Calculated properties

With HSE06 on r2SCAN geometries, we obtain for InGaZnO4 (R3m) with Lu on 11.1% of the Ga sites (1.4×10²¹ cm⁻³) (crystal with Ga and Zn in separate layers, periodic array of neutral dopants, at the undoped r2SCAN lattice, no spin-orbit coupling) (remark: this method missed its lab check) a theoretical change in Eg with doping (host-like valence edge to host-like conduction edge) of 0.100 eV.
With r2SCAN, we obtain for In2O3 (Ia-3) with Si on 1.56% of the In sites (4.8×10²⁰ cm⁻³) (periodic array of neutral dopants, site beside 6 O, at the undoped r2SCAN lattice, site symmetry -3, no spin-orbit coupling) (remark: the same calculation in HSE06 missed its lab check; another form is close in energy, and other methods may prefer it) a theoretical change in Eg with doping (host-like valence edge to host-like conduction edge) of -0.046 eV.
Calculations on crystalline GaAlAs₂ (P-4m2) with 3.4×10²⁰ cm⁻³ of S impurities at 1.56% As-site occupancy (chemically ordered alloy, periodic neutral impurities, r2SCAN lattice of the undoped host, spin-orbit coupling neglected) with TASK on r2SCAN geometries (remark: the same calculation in HSE06 missed its lab check) yield a theoretical change in Eg with doping (host-like valence edge to host-like conduction edge) of -0.027 eV.
Calculations on rutile GeO₂ (P42/mnm) with a 2.08% Nb fraction on the Ge sublattice (7.5×10²⁰ cm⁻³) (neutral dopants in a periodic supercell, undoped r2SCAN lattice parameters, without SOC) with r2SCAN (remark: not checked against measurements; other states lie between the host-like edges) yield a theoretical change in Eg with doping (host-like valence edge to host-like conduction edge) of 0.115 eV.
Calculations on Si-doped GaSb (F-43m, 6.25% of Ga sites substituted, 1.1×10²¹ cm⁻³) (periodic doping, neutral charge state, lattice vectors held at pristine r2SCAN+rVV10 values, SOC off) with LAK on r2SCAN geometries (remark: the same calculation in HSE06 missed its lab check) yield a theoretical change in Eg with doping (host-like valence edge to host-like conduction edge) of -0.095 eV.
Calculations on Si-doped BP (F-43m, 3.12% of P sites substituted, 1.3×10²¹ cm⁻³) (neutral dopants in a periodic supercell, undoped r2SCAN lattice parameters, without SOC) with r2SCAN (remark: the same calculation in HSE06 missed its lab check) yield a theoretical change in Eg with doping (host-like valence edge to host-like conduction edge) of -0.090 eV.
With r2SCAN, we obtain for heavily doped InP (F-43m) with 1.56% substitution of In by C ([C] = 3.1×10²⁰ cm⁻³) (neutral dopants in periodic images, cell of undoped host at r2SCAN+rVV10, 3m, no SOC) (remark: not checked against measurements; another form is close in energy, and other methods may prefer it; other states lie between the host-like edges) a theoretical change in Eg with doping (host-like valence edge to host-like conduction edge) of -0.182 eV.
With HSE06 on r2SCAN geometries, we obtain for hexagonal SiC (4H, P6₃mc) with 1.3×10²¹ O atoms/cm³ occupying 2.78% of the Si positions (neutral periodic dopants at a hexagonal site (4 C neighbours), undoped r2SCAN lattice, m site symmetry, no spin-orbit) (remark: not checked against measurements; another form is close in energy, and other methods may prefer it; other states lie between the host-like edges) a theoretical change in Eg with doping (host-like valence edge to host-like conduction edge) of 0.157 eV and a theoretical doped-supercell band gap (filled to empty bands, sampled k-points) of 1.051 eV.
With r2SCAN, we obtain for 3C-SiC (F-43m) with Zn on 1.56% of the C sites (7.6×10²⁰ cm⁻³) (periodic array of neutral dopants, at the undoped r2SCAN lattice, no spin-orbit coupling) (remark: not checked against measurements) a theoretical change in Eg with doping (host-like valence edge to host-like conduction edge) of 0.141 eV.
With TASK on r2SCAN geometries, we obtain for crystalline GaAlAs₂ (P-4m2) with 3.4×10²⁰ cm⁻³ of Cd impurities at 3.12% Al-site occupancy (chemically ordered alloy, periodic neutral impurities, r2SCAN lattice of the undoped host, spin-orbit coupling neglected) (remark: the same calculation in HSE06 missed its lab check) a theoretical change in Eg with doping (host-like valence edge to host-like conduction edge) of -0.085 eV.
Calculations on Zn₂SnO₄ (P₄₁₂₂) with Ga at 3.12% of the Zn positions and a dopant density of 7.7×10^20 cm^-3 (uncharged dopants in a regular array, each next to 6 oxygen atoms, r2SCAN lattice as before doping, point symmetry 2 at the dopant, SOC ignored) with r2SCAN (remark: the same calculation in HSE06 missed its lab check; another form is close in energy, and other methods may prefer it) yield a theoretical change in Eg with doping (host-like valence edge to host-like conduction edge) of -0.050 eV.
Calculations on α-Ga₂O₃:Ti (R-3c) with Ti_Ga on 3.12% of Ga sites, 1.3×10²¹ cm⁻³ (neutral dopants repeated periodically, r2SCAN lattice constants of the undoped host, site symmetry 1, SOC neglected) with LAK on r2SCAN geometries (remark: the same calculation in HSE06 missed its lab check; another form is close in energy, and other methods may prefer it; other states lie between the host-like edges) yield a theoretical change in Eg with doping (host-like valence edge to host-like conduction edge) of 0.120 eV.